Computed values

With r2SCAN+rVV10, we obtain for WCl5 adsorbed on a full inhibitor layer of (dimethylamino)trimethylsilane (bound by SiMe3(NMe2) + H* → SiC3H9* + C2H7N; 2.8 per nm²), less one molecule per cell, on amorphous SiO2 surface with an OH density of 4.1 nm⁻² (1.45 nm² cell) (remark: one patch of a glass that a learned potential made; the slab has a lower form) a closest Cl···H contact, Cl of the molecule to H of the surface of 2.59 Å, a closest W···O contact, W of the molecule to O of the surface of 2.20 Å, a vertical position of the precursor's W atom relative to the topmost non-hydrogen atom of the unperturbed layer, positive above of -0.5 Å and a net Bader charge of the adsorbed molecule of -0.09 e.